Computed values

HF* → F* + H* on F-precovered Ru(0001) (11.8 F atoms/nm²), 1.02 nm² cell
functional: r²SCAN+rVV10//rev-vdW-DF2
remark: the same calculation in rev-vdW-DF2 missed its lab check on clean surfaces' barriers; an adsorbed state may be short-lived
barrier height from the adsorbed reactant to the transition state: 1.82 eV

decomposition of Al(Me-amd)(C2H5)* to Al(C2H5)* + Me-amd* on the Al-terminated (100) face of NiAl, Me-amd: N,N'-dimethylacetamidinate
functional: optB88-vdW//rev-vdW-DF2
remark: the same calculation in rev-vdW-DF2 missed its lab check
barrier height from the adsorbed reactant to the transition state: 0.82 eV